DFT results

HfZr3N4O2 (Amm2, No. 38) by HSE -> density 5.128 g/cm³, mean distance to the nearest neighbour 2.023 Å, lattice constant a 5.645 Å, lattice constant b 5.645 Å, lattice constant c 10.98 Å, mean distance from Zr to its 5 nearest neighbours 2.113 Å
Sn3Ge3Se3STe2 (Cm, No. 8) by GGA-PBEsol -> density 6.036 g/cm³, mean distance to the nearest neighbour 2.746 Å, lattice constant a 18.20 Å, lattice constant b 4.116 Å, lattice constant c 8.317 Å, β of the conventional cell 104.1 °
Ir5RhCo8 (C2) by GGA-PBEsol -> density 15.12 g/cm³, mean distance to the nearest neighbour 2.480 Å, lattice constant a 4.441 Å, lattice constant b 17.96 Å, lattice constant c 4.441 Å, β of the conventional cell 107.9 °
KRbMnF5 (Pmmm) by HSE -> density 3.052 g/cm³, mean distance to the nearest neighbour 2.168 Å, lattice constant b 5.856 Å, lattice constant c 6.147 Å, mean distance from Rb to its 10 nearest neighbours 3.034 Å, mean distance from K to its 10 nearest neighbours 2.933 Å
Ti-Re-Pd-Cu compound Ti3RePd10Cu2 (Pmmm, No. 47) by GGA-PBEsol -> density 11.10 g/cm³, mean distance to the nearest neighbour 2.702 Å, lattice constant a 5.475 Å, lattice constant b 5.503 Å, lattice constant c 7.553 Å, mean distance from Ti to its 12 nearest neighbours 2.718 Å
RbKAg2Cl6 (rubidium potassium silver chloride) (P-1, No. 2) by r²SCAN -> density 3.210 g/cm³, mean distance to the nearest neighbour 2.534 Å, lattice constant a 4.296 Å, lattice constant b 8.223 Å, lattice constant c 8.971 Å, mean distance from K to its 8 nearest neighbours 3.293 Å
Co3RuNi4Si4 (cobalt ruthenium nickel silicide) (Pm, No. 6) by r²SCAN -> density 7.825 g/cm³, mean distance to the nearest neighbour 2.294 Å, lattice constant a 5.117 Å, lattice constant b 3.694 Å, lattice constant c 7.017 Å, β of the conventional cell 90.46 °
Au3TaSe3S (R3m, No. 160) by HSE -> density 7.723 g/cm³, mean distance to the nearest neighbour 2.448 Å, lattice constant a 8.499 Å, lattice constant c 10.73 Å, mean distance from Se to its 4 nearest neighbours 2.572 Å, mean distance from S to its 4 nearest neighbours 2.453 Å
K2NaYCl6 (potassium sodium yttrium chloride) (R-3, No. 148) by GGA-PBEsol -> density 2.342 g/cm³, mean distance to the nearest neighbour 2.726 Å, lattice constant a 7.440 Å, lattice constant c 17.87 Å, mean distance from K to its 6 nearest neighbours 3.238 Å, mean distance from Na to its 6 nearest neighbours 2.770 Å
ZrTi3W2Si4 (zirconium titanium tungsten silicide) (Amm2, No. 38) by r²SCAN -> density 7.755 g/cm³, mean distance to the nearest neighbour 2.485 Å, lattice constant a 3.556 Å, lattice constant b 9.218 Å, lattice constant c 9.339 Å, mean distance from Ti to its 6 nearest neighbours 2.619 Å
W3Se2S3Te (Cm, No. 8) by r2SCAN+D3(BJ) -> density 8.547 g/cm³, mean distance to the nearest neighbour 2.464 Å, lattice constant a 13.19 Å, lattice constant b 3.275 Å, lattice constant c 10.10 Å, β of the conventional cell 123.8 °
Ir12CoNi2 (I4/m) by r²SCAN -> density 20.09 g/cm³, mean distance to the nearest neighbour 2.664 Å, lattice constant a 6.001 Å, lattice constant c 11.40 Å, mean distance from Ni to its 12 nearest neighbours 2.681 Å, mean distance from Co to its 12 nearest neighbours 2.678 Å
tetragonal SrHfO3 (I4/mcm) by r²SCAN -> density 7.678 g/cm³, mean distance to the nearest neighbour 2.179 Å, lattice constant a 5.733 Å, lattice constant c 8.267 Å, mean distance from Hf to its 6 nearest neighbours 2.068 Å [expt.: SrHfO3 (orthorhombic perovskite, Pnma): density = 7.6 g/cm³]
Co2NiRu5Ge2Si6 (P1) by GGA-PBEsol -> density 8.286 g/cm³, mean distance to the nearest neighbour 2.355 Å, lattice constant a 6.536 Å, lattice constant b 6.544 Å, lattice constant c 6.575 Å, mean distance from Ni to its 13 nearest neighbours 2.633 Å
Mn-Co-Cu-Al compound Mn4Co5Cu3Al4 (P-43m, No. 215) by GGA-PBEsol -> density 7.236 g/cm³, mean distance to the nearest neighbour 2.458 Å, lattice constant a 5.714 Å, mean distance from Co to its 8 nearest neighbours 2.469 Å, mean distance from Cu to its 8 nearest neighbours 2.483 Å
SrMoO4 (strontium molybdenum oxide) (I4_1/amd, No. 141) by HSE -> density 4.053 g/cm³, mean distance to the nearest neighbour 1.888 Å, lattice constant a 7.697 Å, lattice constant c 6.847 Å, mean distance from Mo to its 4 nearest neighbours 1.757 Å [expt.: SrMoO4 (scheelite, I41/a): density = 4.662 g/cm³]
Nb4Mn6SiGe (P-3m1, No. 164) by r²SCAN -> density 8.064 g/cm³, mean distance to the nearest neighbour 2.553 Å, lattice constant a 4.895 Å, lattice constant c 7.959 Å, mean distance from Ge to its 6 nearest neighbours 2.481 Å, mean distance from Si to its 6 nearest neighbours 2.439 Å
Sr2AsBr (I41/amd) by HSE -> density 4.154 g/cm³, mean distance to the nearest neighbour 3.071 Å, lattice constant a 6.294 Å, lattice constant c 13.32 Å, mean distance from As to its 6 nearest neighbours 3.120 Å
ZrScTi2Ni8Al4 (I4/mmm, No. 139) by r²SCAN -> density 6.376 g/cm³, mean distance to the nearest neighbour 2.546 Å, lattice constant a 5.925 Å, lattice constant c 12.01 Å, mean distance from Sc to its 14 nearest neighbours 2.789 Å, mean distance from Zr to its 14 nearest neighbours 2.780 Å
CuAuAgIn2Sn (Pmm2, No. 25) by r²SCAN -> density 9.198 g/cm³, mean distance to the nearest neighbour 2.718 Å, mean distance from Au to its 8 nearest neighbours 2.815 Å, mean distance from Cu to its 8 nearest neighbours 2.706 Å
TlIn7Te4 (thallium indium telluride) (Cm, No. 8) by GGA-PBEsol -> density 6.827 g/cm³, mean distance to the nearest neighbour 3.094 Å, lattice constant a 23.80 Å, lattice constant b 4.336 Å, lattice constant c 7.549 Å, β of the conventional cell 108.5 °
Mg2Ga2AlVS6Se2 (Cm, No. 8) by r²SCAN -> density 3.162 g/cm³, mean distance to the nearest neighbour 2.306 Å, lattice constant a 10.67 Å, lattice constant b 7.772 Å, lattice constant c 7.805 Å, β of the conventional cell 90.40 °
CsTiSe2 (cesium titanium selenide) (C2/c, No. 15) by HSE -> density 3.837 g/cm³, mean distance to the nearest neighbour 2.801 Å, lattice constant a 7.960 Å, lattice constant b 13.05 Å, lattice constant c 6.092 Å, β of the conventional cell 112.1 °
Co-Rh-Pt-Ni compound Co3Rh2PtNi2 (Cm, No. 8) by r²SCAN -> density 11.71 g/cm³, mean distance to the nearest neighbour 2.507 Å, lattice constant a 16.90 Å, lattice constant b 2.653 Å, lattice constant c 4.397 Å, β of the conventional cell 91.98 °